DFT results

With r2SCAN, we obtain for the (100) surface of K2CdSbH (P21/m) (7.1 Å film) a CBM depth below vacuum of 0.95 eV.